Relaxed structures from a DFT study of ScCp3 adsorbed on Al/Sc-terminated Al3Sc(111) precovered with 2.5 CH3CH(CH2)CH3 per nm²

They can include metastable forms and reference structures, such as a clean host or a free molecule. Learned potentials proposed many of the starting structures, and made any amorphous part.

A slab (Al84C35H60Sc29), relaxed in rev-vdW-DF2 with the first 56 atoms held:
208
Lattice="15.3199 0 0 -7.66 13.2674 0 0 0 30" pbc="T T F"
Sc 0 0 6
Al 7.66 0 6
Al 2.736 0.948 6
Al 10.396 0.948 6
Sc 5.471 1.895 6
Al 13.131 1.895 6
Al 0.547 2.843 6
Al 8.207 2.843 6
Al 3.283 3.791 6
Sc 10.943 3.791 6
Al -1.641 4.738 6
Al 6.019 4.738 6
Sc 1.094 5.686 6
Al 8.754 5.686 6
Al -3.83 6.634 6
Al 3.83 6.634 6
Al -1.094 7.581 6
Sc 6.566 7.581 6
Al 1.641 8.529 6
Al 9.301 8.529 6
Sc -3.283 9.477 6
Al 4.377 9.477 6
Al -0.547 10.424 6
Al 7.113 10.424 6
Al -5.471 11.372 6
Sc 2.189 11.372 6
Al -2.736 12.32 6
Al 4.924 12.32 6
Al 6.019 0.316 8.364
Al 13.678 0.316 8.364
Al 1.094 1.264 8.364
Sc 8.754 1.264 8.364
Al 3.83 2.211 8.364
Al 11.49 2.211 8.364
Sc -1.094 3.159 8.364
Al 6.566 3.159 8.364
Al 1.641 4.107 8.364
Al 9.301 4.107 8.364
Sc 4.377 5.054 8.364
Al 12.037 5.054 8.364
Al -0.547 6.002 8.364
Al 7.113 6.002 8.364
Al 2.189 6.95 8.364
Sc 9.848 6.95 8.364
Al -2.736 7.897 8.364
Al 4.924 7.897 8.364
Sc 0 8.845 8.364
Al 7.66 8.845 8.364
Al -4.924 9.793 8.364
Al 2.736 9.793 8.364
Al -2.189 10.74 8.364
Sc 5.471 10.74 8.364
Al 0.547 11.688 8.364
Al 8.207 11.688 8.364
Sc -4.377 12.636 8.364
Al 3.283 12.636 8.364
Al -0.523 1.573 10.729
Sc 2.225 2.517 10.744
Al 4.947 3.464 10.737
Al 12.578 3.459 10.695
Sc 7.686 4.414 10.707
Al 2.7 5.377 10.713
Al 10.408 5.376 10.742
Sc -2.151 6.294 10.746
Al 8.208 7.234 10.747
Al 6.043 9.161 10.748
Al -3.81 11.056 10.743
Al 3.83 11.051 10.73
Sc -1.081 11.999 10.698
Al -6.047 12.934 10.707
Al 4.34 0.577 10.823
Sc 12.056 0.62 10.79
Al 7.131 1.563 10.796
Al 9.814 2.483 10.765
Al -0.037 4.366 10.819
Al 5.422 6.26 10.81
Al 0.563 7.293 10.765
Al -4.401 8.159 10.807
Sc 3.31 8.218 10.799
Al -1.629 9.155 10.767
Al 1.058 10.073 10.782
Sc 8.791 10.08 10.762
Al 6.525 11.944 10.814
Al 1.639 12.974 10.765
Sc 10.911 3.788 13.023
Al 3.283 4.002 13.033
Sc 2.157 11.397 13.05
Al -5.467 11.551 13.048
Sc 5.379 1.883 13.131
Al 13.17 2.076 13.051
Al 0.565 2.755 13.12
Al 6.045 4.64 13.11
Sc 1.007 5.713 13.119
Al 11.489 6.558 13.118
Sc 6.495 7.557 13.089
Al -1.112 7.732 13.132
Sc -3.378 9.477 13.107
Al 4.407 9.662 13.139
Sc 7.578 13.266 13.099
Al 10.326 0.945 13.234
Al 8.753 5.721 13.217
Al 7.132 10.329 13.159
Al -2.719 12.256 13.174
Al 7.626 0.024 13.264
Al 8.184 2.818 13.305
Al 1.585 8.542 13.285
Al -0.573 10.437 13.288
Al 2.684 0.956 13.367
Al -1.693 4.742 13.365
Al 3.762 6.682 13.401
Al 9.255 8.489 13.395
Al 4.862 12.368 13.432
C 3.663 1.696 15.093
H 4.556 2.384 15.062
C 4.979 6.875 15.131
H 6.043 7.24 15.127
C -5.018 9.153 15.13
H -4.093 9.795 15.1
C -0.633 5.078 15.162
H 0.375 5.574 15.203
C 6.002 12.822 15.178
H 7.122 12.922 15.18
H 2.866 2.422 15.369
H 12.827 1.547 15.473
H -0.437 4.055 15.536
H 5.092 5.824 15.46
H 9.559 9.889 15.504
H 5.879 11.844 15.688
H -1.914 6.732 15.753
H 11.02 7.212 15.777
H 12.005 4.642 15.859
H 3.857 8.585 15.893
H -5.3 12.553 15.863
H 4.731 0.09 16.074
C 13.102 0.667 16.095
H 2.431 6.519 16.109
H 8.539 7.224 16.116
H 3.436 13.053 16.13
C -1.495 5.815 16.216
C 10.538 8.099 16.235
H 1.303 10.733 16.197
C 3.9 0.78 16.312
C 4.292 7.643 16.283
H 8.41 0.407 16.513
H -0.935 11.585 16.534
H -0.299 1.588 16.575
C -2.658 4.942 16.693
C -4.986 13.217 16.685
C 11.836 0.218 16.824
H 1.821 0.603 16.933
C 3.163 6.806 16.882
C 9.224 7.645 16.868
H 6.094 8.689 16.942
H -2.85 8.912 16.852
C 14.159 1.141 17.097
H 0.155 6.947 17.096
H -2.277 4.023 17.169
C 1.449 10.295 17.183
H 11.358 1.066 17.34
H 5.263 2.19 17.285
H 3.566 5.876 17.322
C -3.825 8.652 17.299
C 7.787 0.096 17.353
H 12.044 5.476 17.432
C -0.633 6.246 17.407
C 5.332 8.004 17.351
H 8.713 8.495 17.352
C -0.777 12.28 17.357
C 4.327 1.651 17.501
H 9.4 6.873 17.634
H 3.632 10.624 17.554
H -4.772 12.59 17.566
H 4.423 12.724 17.583
H 14.527 0.295 17.702
H 3.545 2.397 17.725
H 5.851 7.096 17.702
H 2.631 7.361 17.668
H -0.584 9.523 17.697
H 13.747 1.896 17.786
H -4.242 9.565 17.757
H -0.149 5.369 17.87
C 2.674 10.245 17.904
C 0.46 9.661 17.967
H -3.649 7.918 18.102
H -1.242 6.745 18.178
H 4.863 8.485 18.221
H 4.493 1.042 18.401
C 7.699 0.747 18.615
C -1.372 12.206 18.636
H 8.239 1.645 18.899
H -2.108 11.471 18.959
C 2.443 9.548 19.11
C 1.068 9.228 19.177
Sc 1.096 11.799 19.192
C 6.774 0.031 19.41
H 10.909 0.887 19.829
H 3.182 9.345 19.88
H 0.572 8.694 19.986
H 4.093 11.622 20.193
C 10.394 0.121 20.406
H 6.463 0.28 20.421
C 3.178 12.05 20.596
C 9.203 0.293 21.143
H 8.614 1.204 21.197
C 2.232 11.392 21.415
C 1.204 12.322 21.729
H 2.281 10.366 21.765
H 0.332 12.122 22.349

A slab (Al84C20H45Sc28), relaxed in rev-vdW-DF2 with the first 56 atoms held:
177
Lattice="15.3199 0 0 -7.66 13.2674 0 0 0 30" pbc="T T F"
Sc 0 0 6
Al 7.66 0 6
Al 2.736 0.948 6
Al 10.396 0.948 6
Sc 5.471 1.895 6
Al 13.131 1.895 6
Al 0.547 2.843 6
Al 8.207 2.843 6
Al 3.283 3.791 6
Sc 10.943 3.791 6
Al -1.641 4.738 6
Al 6.019 4.738 6
Sc 1.094 5.686 6
Al 8.754 5.686 6
Al -3.83 6.634 6
Al 3.83 6.634 6
Al -1.094 7.581 6
Sc 6.566 7.581 6
Al 1.641 8.529 6
Al 9.301 8.529 6
Sc -3.283 9.477 6
Al 4.377 9.477 6
Al -0.547 10.424 6
Al 7.113 10.424 6
Al -5.471 11.372 6
Sc 2.189 11.372 6
Al -2.736 12.32 6
Al 4.924 12.32 6
Al 6.019 0.316 8.364
Al 13.678 0.316 8.364
Al 1.094 1.264 8.364
Sc 8.754 1.264 8.364
Al 3.83 2.211 8.364
Al 11.49 2.211 8.364
Sc -1.094 3.159 8.364
Al 6.566 3.159 8.364
Al 1.641 4.107 8.364
Al 9.301 4.107 8.364
Sc 4.377 5.054 8.364
Al 12.037 5.054 8.364
Al -0.547 6.002 8.364
Al 7.113 6.002 8.364
Al 2.189 6.95 8.364
Sc 9.848 6.95 8.364
Al -2.736 7.897 8.364
Al 4.924 7.897 8.364
Sc 0 8.845 8.364
Al 7.66 8.845 8.364
Al -4.924 9.793 8.364
Al 2.736 9.793 8.364
Al -2.189 10.74 8.364
Sc 5.471 10.74 8.364
Al 0.547 11.688 8.364
Al 8.207 11.688 8.364
Sc -4.377 12.636 8.364
Al 3.283 12.636 8.364
Al -0.527 1.579 10.743
Al 7.134 1.579 10.741
Sc 2.207 2.521 10.707
Al 12.581 3.463 10.702
Sc 7.678 4.413 10.705
Al 10.405 5.38 10.749
Sc -2.151 6.307 10.748
Al 8.2 7.232 10.75
Al 0.575 7.261 10.744
Al -1.667 9.16 10.722
Al 6.042 9.156 10.742
Sc 8.786 10.079 10.749
Al 3.81 11.05 10.727
Al 1.659 12.965 10.747
Al 4.343 0.587 10.784
Sc 12.066 0.625 10.783
Al 9.82 2.486 10.77
Al 4.925 3.48 10.752
Al -0.035 4.367 10.811
Al 2.731 5.339 10.76
Al 5.434 6.263 10.803
Al -4.413 8.158 10.816
Sc 3.32 8.198 10.765
Al 1.046 10.052 10.819
Al -3.817 11.073 10.757
Al 6.524 11.943 10.822
Sc -1.075 11.997 10.775
Al -6.015 12.946 10.758
Sc 10.924 3.803 13.032
Al 7.666 0.166 13.093
Sc 5.444 1.903 13.051
Al 13.174 2.078 13.083
Al 6.032 4.661 13.139
Sc 1.011 5.663 13.111
Al 11.496 6.568 13.133
Sc 6.47 7.559 13.101
Al -1.099 7.772 13.068
Al 1.636 8.441 13.133
Sc -3.378 9.488 13.112
Al 4.379 9.662 13.091
Al 7.121 10.32 13.134
Sc 2.099 11.39 13.099
Al -5.492 11.515 13.098
Sc 7.575 13.258 13.109
Al 10.355 0.959 13.237
Al 0.581 2.766 13.177
Al 3.272 3.834 13.236
Al 8.743 5.731 13.213
Al 2.715 0.952 13.286
Al 8.205 2.865 13.301
Al -2.788 12.322 13.255
Al -1.694 4.772 13.353
Al 3.758 6.601 13.376
Al 9.237 8.492 13.375
Al -0.616 10.462 13.399
Al 4.849 12.363 13.416
C -0.685 5.329 15.128
C 4.845 7.023 15.149
C 0.462 11.019 15.146
H 1.437 11.581 15.13
H 7.136 12.738 15.145
H 0.407 5.592 15.179
H 5.895 7.419 15.163
C -5.061 9.012 15.161
H -3.984 9.332 15.189
C 6.012 12.675 15.168
H -1.185 6.264 15.451
H -5.599 9.91 15.526
H -0.226 11.801 15.531
H 4.963 6.01 15.577
H 3.516 8.692 15.599
H 5.877 11.667 15.609
H 13.03 1.423 15.683
H 10.304 6.915 15.74
H -0.709 3.264 15.797
H 1.136 9.065 15.799
H 12.249 4.129 15.93
H -1.351 9.041 15.937
H 7.952 7.759 16.02
H 3.416 13.157 16.076
C 13.188 0.452 16.198
C -0.905 4.264 16.232
H 2.323 6.553 16.153
C 4.048 7.89 16.154
C 10.12 7.895 16.226
C 0.613 9.939 16.238
H 5.698 9.236 16.642
C -2.345 4.295 16.746
C 11.861 0.04 16.835
H -0.121 1.03 16.839
C 8.71 7.874 16.811
C -0.742 9.461 16.754
C 3.002 7.037 16.873
H -3.137 7.973 16.937
H 1.123 4.368 17.035
H 2.483 10.732 17.044
H -2.574 5.275 17.198
C 4.98 8.577 17.158
H -1.31 10.295 17.2
C 14.256 0.664 17.278
C -4.159 8.055 17.338
H 8.495 8.816 17.345
C 0.084 4.467 17.386
C 1.471 10.472 17.391
H 4.321 12.362 17.391
H 11.505 0.807 17.54
H 12.809 3.52 17.509
H 3.491 6.242 17.459
H 8.586 7.04 17.52
H -0.619 8.682 17.523
H 2.393 7.641 17.561
H 5.557 7.829 17.728
H -0.032 5.472 17.826
H -4.254 9.039 17.827
H 1.018 11.382 17.82
H 6.81 12.982 17.796
H 4.41 9.187 17.876
H 13.924 1.393 18.034
H 11.035 7.278 18.109
H -0.079 3.726 18.183
H 1.565 9.73 18.199
